DFT results

Calculations on bond scission in SiFI2* yielding SiFI* + I* on hexagonal MoSi2(10-11) terminated by Si atoms with rev-vdW-DF2 (remark: the surface itself rearranges) yield a Si-I distance in the transition state (breaking bond) of 3.00 Å, a magnitude of the transition state's imaginary frequency (rigid slab) of 118 cm-1, a net Bader charge on the adsorbate in the transition state of -0.44 e and a zero-point correction to the forward barrier of 0.00 eV.